First-principles data

Fe8Ir(301) slab (No. 139) by DFT (r2SCAN) -> surface energy γ 2.54 J/m2
Zr2Ti2C3 (No. 12) by DFT (r2SCAN) -> bulk modulus 186 GPa
AlGeO3 (No. 162) by AFQMC on the volume (with the RPA's size correction) -> B0 (AFQMC) 154.8 GPa, equilibrium volume V0 from auxiliary-field QMC 11.67 Å³ per atom, auxiliary-field quantum Monte Carlo correction to the volume 0.2 %
Ga4SnO8 (C2/m) by DFT (r2SCAN) -> theoretical density 5.81 g/cm3, energy relative to competing phases 10 meV/atom, E_coh 4.90 eV per atom
TiGeO3 (No. 148) by HSE06, with r²SCAN's spin-orbit correction -> theoretical absorber band gap in the cell 1.84 eV
V8MoCr2(601) slab (No. 12) by DFT (r2SCAN) -> WF 4.51 eV
KSbO3-type Bi3Ru3O11 by DFT (r2SCAN) -> enthalpy of formation -1.24 eV per atom
Mn5ZnGa4 (P4/mmm) by DFT (r2SCAN) -> modulus of rigidity 58 GPa, Young's modulus 144 GPa
montebrasite (LiAl(PO4)(OH)) by hybrid DFT (HSE06) -> theoretical min. direct gap 7.97 eV
BiTh2N2 (No. 139) by DFT (r2SCAN) -> bulk modulus 74 GPa
Ag2GaAlS4 (No. 82) by AFQMC on cohesion (against r²SCAN) -> cohesive energy correction ΔE_coh from AFQMC 0.07 eV per atom
Y2Ir2Ge(103) slab (No. 71) by DFT (r2SCAN) -> WF 3.46 eV